Crystal & System & Method & Remark & out-of-plane IR intensity per cell [km/mol] \\
\hline
hydroxylated α-cristobalite SiO$_2$(101) (single silanols, 4.9 OH/nm²) & band of the C-H stretch of CH2 bonded to C and N (mixed with the antisymmetric C-H stretch of CH2 bonded to two C; the highest in wavenumber of 3 such; one mode per cell) at the reacting site after the step O-H* + SiMe3(NC4H8) → O-SiMe2(NC4H8)* + CH4, 1.6 nm² cell & r²SCAN+rVV10 & not checked against measurements; the product may have lower forms & 7.7 \\